DFT results

Within DFT (PBE), a (110) film of palladium (about 8 Å thick, with Ag for the outermost Pd) is found to have a mean distance to the nearest neighbour of 2.787 Å, a height between the outermost atoms of 7.135 Å and a distance from a replaced site to the nearest atom of the rest of the film of 2.823 Å. CsCl-type FeCo (1 1 0) (5.9 Å film) was studied in DFT (PBEsol), where its mean distance to the nearest neighbour equals 2.398 Å, its distance between the film's outermost nuclei equals 4.009 Å and its shortest distance between two atoms equals 2.361 Å.